Pt/Ni1/Co3/Zn1 stack under −2.5% strain; DFT (PBEsol); energy cost of straining the magnet and cap: 2.36 J/m^2
SrLaAl6 (space group P-6m2); DFT (r2SCAN); volume per atom: 23 Å3/atom